Calculated properties

intermetallic Ca$_4$PdAg$_3$ (No. 123) by DFT (r2SCAN) → real part of the dielectric function at 633 nm -10, absorptive part ε$_2$ of the complex permittivity for 633 nm light 7.6
ordered Cs$_{0.5}$Li$_{0.5}$NpSe$_2$ (No. 63) by r²SCAN+rVV10 → Cs 5p orbital occupancy per atom 6.0, occupied Cs 5p band center relative to the valence band maximum -8.77 eV, Np 6d orbital occupancy per atom 1.9, Np 5f orbital occupancy per atom 4.2, occupied Np 5f band center relative to the valence band maximum -0.73 eV, Se 4p orbital occupancy per atom 4.7
intermetallic YPt$_4$In (No. 216) by DFT (r2SCAN) → imaginary part of the dielectric constant due to interband transitions at 0.5 eV 89, imaginary part of the dielectric constant due to interband transitions at 0.75 eV 35, imaginary part of the dielectric constant due to interband transitions at 1 eV 29, imaginary part of the dielectric constant due to interband transitions at 1.25 eV 27, imaginary part of the dielectric constant due to interband transitions at 1.5 eV 28, imaginary part of the dielectric constant due to interband transitions at 2 eV 27
intermetallic VRuIrAl (No. 216) by DFT (r2SCAN) → average Bader charge of V 1.27 e, average Bader charge of Ru -1.18 e, average Bader charge of Ir -2.22 e, average Bader charge of Al 2.13 e
C$_{16}$H$_{30}$N$_2$O$_4$ (No. 5) by r²SCAN+rVV10 → elastic stiffness C46 -3.0 GPa
lithium barium uranium selenide (LiBaUSe$_3$) (No. 11) by r²SCAN+rVV10 → unsigned on-site spin magnetic moment (U, w/ SOC) 2.48 μB
intermetallic CaZn$_7$Al$_5$ (No. 44) by DFT (r2SCAN) → imaginary part of the dielectric constant due to interband transitions at 0.5 eV 136, imaginary part of the dielectric constant due to interband transitions at 0.75 eV 98, imaginary part of the dielectric constant due to interband transitions at 1 eV 74, imaginary part of the dielectric constant due to interband transitions at 1.25 eV 58, imaginary part of the dielectric constant due to interband transitions at 1.5 eV 50, imaginary part of the dielectric constant due to interband transitions at 2 eV 35
manganese iron aluminum oxide (Mn$_2$FeAlO$_6$) (No. 1) by r²SCAN+U → N$_V$ (300 K) 1.3e+20 cm⁻³, energy separation to the next valence band of the same spin 0.48 eV, magnitude of the VBM offset between spin channels 1.44 eV
Hf3NbN (Pm-3m) by DFT (r2SCAN) (remark: metallic, and in good metals electrons carry most of the heat) → K/G 1.80, longitudinal acoustic velocity 4.94 km/s, v$_t$ 2.79 km/s, average acoustic velocity 3.10 km/s, Debye temperature θ$_D$ 355 K, glass limit of κ$_{lat}$ 0.87 W m-1 K-1
Ag$_2$SbF$_8$ (No. 12) by r²SCAN+rVV10 → slope of ln(magnetic moment) vs. ln(volume) 0.15, K 44.3 GPa
In$_3$Te$_2$Se (No. 139) by r²SCAN+rVV10 → Te-site V$_{zz}$ -2.71 ×10²¹ V/m², quadrupole asymmetry parameter for tellurium 0.00, Se-site V$_{zz}$ 4.98 ×10²¹ V/m², quadrupole asymmetry parameter for selenium 0.00
potassium scandium tin fluoride (KScSnF$_6$) (No. 143) by r²SCAN shifted to the HSE06 gap → n$_∞$ 1.60, ε$_∞$ 2.57, optical constant n at 589 nm 1.62, birefringence Δn at long wavelengths 0.065, birefringence at 589 nm 0.071, V-number 38
zirconium copper germanide (Zr$_4$CuGe) (No. 124) by DFT (r2SCAN) → C$_{abs}$/V of a small sphere in water (400–700 nm) 17 μm²/μm³, C$_{abs}$/V of a small sphere in water (700–1350 nm) 5.3 μm²/μm³
V2W5Mo5 (C2/m) by DFT (r2SCAN) → resistivity–mean free path product along the worst axis 9.96 ×10⁻¹⁶ Ω m²
scandium copper gallium germanide (Sc$_3$CuGa$_3$Ge$_2$) (No. 189) by DFT (r2SCAN) → formation enthalpy -0.64 eV atom⁻¹
MnGeS$_4$ (No. 12) by r²SCAN+rVV10 → effective mass of holes at 2° to the bc-plane normal 0.34 mₑ, effective hole mass parallel to b 3.1 mₑ, hole effective mass at 2° from the c axis 3.9 mₑ
LaMg3Cu (P21/m) by DFT (r2SCAN) → resistivity–mean free path product along the worst axis 28.3 ×10⁻¹⁶ Ω m²
Pd$_8$SbAs$_2$ (No. 12) by DFT (r2SCAN) → average Bader charge of Pd -0.12 e, average Bader charge of Sb 0.60 e, average Bader charge of As 0.16 e
RuBrCl$_2$ (No. 40) by r²SCAN+rVV10 → D(E$_F$) 0.58 per eV per atom
titanium niobium oxide (TiNbO$_4$) (No. 12) by r²SCAN+U → conduction-band effective mass 2.00 mₑ
Ni$_3$Cr$_2$Ti(PO$_4$)$_6$ (No. 146) by r²SCAN+U → spontaneous magnetization 0.056 T, degree of spin polarisation at the Fermi energy 100 %
Rb2BaCu2H6 (C2/m) by r²SCAN + SOC → energy separation of the spin-split valence bands 0.00 meV, spin-splitting parameter α of the valence band 0.00 eV Å, conduction-band spin splitting 0.00 meV, spin-splitting coefficient α$_{CB}$ 0.00 eV Å
Sc$_6$Se$_2$S (No. 14) by DFT (r2SCAN) → mean Bader basin volume V$_{Bader}$ of Sc 16.5 Å^3, mean Bader basin volume V$_{Bader}$ of Se 29.5 Å^3, mean Bader basin volume V$_{Bader}$ of S 24.2 Å^3
intermetallic CaPd$_3$Al$_2$ (No. 191) by DFT (r2SCAN) → resistivity–mean free path product along the worst axis 53.0 ×10⁻¹⁶ Ω m²